Computed values

r2SCAN predicts that an O atom (bonded to 2 In and 1 Zn; 2.79 Å from the defect) at interstitial H (charge -1; as H on metal; nearest metals Zn at 1.6 Å, Zn at 1.7 Å, In at 2.6 Å, In at 2.7 Å and In at 3.5 Å) in amorphous InGaZnO_x (In/Ga/Zn molar ratio 3/1/1) (remark: such values missed their lab check; a learned potential made the glass; usually not the lowest form at this charge; includes a lasting rearrangement of the glass) has a ¹⁷O C_Q of 6.05 MHz and an asymmetry parameter of the nuclear quadrupole interaction of 0.37.
HSE06 on r²SCAN geometries gives an O atom (bonded to 4 In; 2.64 Å from the defect) at interstitial H (charge -1; as H on metal; nearest metals In at 1.8 Å, In at 1.8 Å, In at 3.2 Å, In at 3.3 Å and In at 3.5 Å) in amorphous In-Ga-Zn oxide (In:Ga:Zn = 10:1:1) (remark: such values missed their lab check; a learned potential made the glass; usually not the lowest form at this charge; includes a lasting rearrangement of the glass) a ¹⁷O C_Q of 2.24 MHz.
LAK on r²SCAN geometries gives an O atom (of a hydroxyl; neighbours Zn at 1.98 Å (which has 4 O), Zn at 2.09 Å (4 O), Zn at 2.13 Å (5 O); H at 1.026 Å; 1.03 Å from the defect) at interstitial H (charge +1; as a hydroxyl; nearest metals Zn at 2.3 Å, Zn at 2.3 Å, Zn at 2.5 Å, Zn at 2.5 Å and In at 2.6 Å) in amorphous In-Zn oxide (In:Zn = 1:3) (remark: such values missed their lab check; a learned potential made the glass) a ¹⁷O C_Q of -3.51 MHz and an asymmetry parameter of the nuclear quadrupole interaction of 0.51.
LAK on r²SCAN geometries gives an O atom (bonded to 1 In, 1 Ga and 1 Zn; 3.29 Å from the defect) at an O vacancy (charge 0; the missing O was bonded to 1 In, 1 Ga and 2 Zn; nearest metals In at 1.5 Å, Zn at 2.2 Å, Zn at 2.3 Å, Ga at 2.7 Å and Zn at 3.5 Å) in amorphous InGaZnO_x (In/Ga/Zn molar ratio 1/1/2) (remark: such values missed their lab check; a learned potential made the glass; the sign means little, as η is near 1) a ¹⁷O C_Q of -2.70 MHz.
r2SCAN gives an O atom (bonded to 1 Ga and 2 Zn at 1.77 to 1.94 Å) in underdense amorphous InGaZnO4 of density 5.53 g/cm³ (quenched, defect-free, sample ID 4) (remark: such values missed their lab check; a learned potential made the glass; the sign means little, as η is near 1) a ¹⁷O C_Q of 5.36 MHz and an asymmetry parameter of the nuclear quadrupole interaction of 0.95.
r2SCAN gives an O atom (bonded to 3 In and 1 Zn at 1.93 to 2.30 Å) in amorphous In-Zn oxide (In:Zn = 1:1) (defect-free, quenched sample 1) (remark: such values missed their lab check; a learned potential made the glass) a ¹⁷O C_Q of -2.39 MHz and an asymmetry parameter of the nuclear quadrupole interaction of 0.57.
r2SCAN gives an O atom (bonded to 3 In and 1 Ga; 2.79 Å from the defect) at an O vacancy holding one H (charge +1; as H on metal; the missing O was bonded to 4 In; nearest metals In at 2.0 Å, In at 2.3 Å, In at 2.6 Å, In at 2.6 Å and In at 3.5 Å) in amorphous InGaZnO_x (In/Ga/Zn molar ratio 4/1/1) (remark: such values missed their lab check; a learned potential made the glass) a ¹⁷O C_Q of 4.02 MHz and an asymmetry parameter of the nuclear quadrupole interaction of 0.56.
r2SCAN gives an O atom (bonded to 2 In and 1 Ga; 3.59 Å from the defect) at interstitial H (charge -1; as H on metal; nearest metals In at 1.8 Å, In at 2.2 Å, In at 2.5 Å, In at 3.0 Å and In at 3.1 Å) in indium gallium oxide (amorphous, 3 In per 1 Ga) (remark: such values missed their lab check; a learned potential made the glass; usually not the lowest form at this charge) a ¹⁷O C_Q of 5.75 MHz and an asymmetry parameter of the nuclear quadrupole interaction of 0.44.
r2SCAN gives an O atom (bonded to 1 In, 1 Ga and 1 Zn at 1.83 to 2.09 Å) in amorphous InGaZnO_x (In/Ga/Zn molar ratio 2/2/1) (quenched, defect-free, sample ID 3) (remark: such values missed their lab check; a learned potential made the glass) a ¹⁷O C_Q of 5.73 MHz and an asymmetry parameter of the nuclear quadrupole interaction of 0.50.
r2SCAN predicts that an O atom (bonded to 2 In and 1 Ga; 2.79 Å from the defect) at an O vacancy holding one H (charge +1; as H on metal; the missing O was bonded to 2 In and 1 Ga; nearest metals In at 2.0 Å, In at 2.1 Å, Ga at 2.8 Å, In at 3.1 Å and Ga at 3.2 Å) in indium gallium oxide (amorphous, 2 In per 1 Ga) (remark: such values missed their lab check; a learned potential made the glass; includes a lasting rearrangement of the glass) has a ¹⁷O C_Q of 5.80 MHz and an asymmetry parameter of the nuclear quadrupole interaction of 0.53.
LAK on r²SCAN geometries predicts that an O atom (neighbours Zn at 1.90 Å (which has 3 O), Zn at 1.98 Å (4 O), Zn at 1.98 Å (4 O), Zn at 2.07 Å (4 O); 2.48 Å from the defect) at an O vacancy holding one H (charge +1; as H on metal; the missing O was bonded to 1 In, 1 Ga and 2 Zn; nearest metals Ga at 1.7 Å, Zn at 2.1 Å, Zn at 2.3 Å, In at 2.8 Å and Ga at 3.5 Å) in amorphous InGaZnO_x (In/Ga/Zn molar ratio 1/3/2) (remark: such values missed their lab check; a learned potential made the glass) has a ¹⁷O C_Q of 2.94 MHz and an asymmetry parameter of the nuclear quadrupole interaction of 0.40.
LAK on r²SCAN geometries gives an O atom (bonded to 1 In and 2 Ga; 2.35 Å from the defect) at an O vacancy holding two H (charge 0; as two H on metals; the missing O was bonded to 1 In and 2 Ga; nearest metals Ga at 1.9 Å, Ga at 2.0 Å, In at 2.2 Å, In at 3.5 Å and Ga at 3.7 Å) in amorphous In-Ga oxide (In:Ga = 1:1) (remark: such values missed their lab check; a learned potential made the glass) a ¹⁷O C_Q of 5.79 MHz.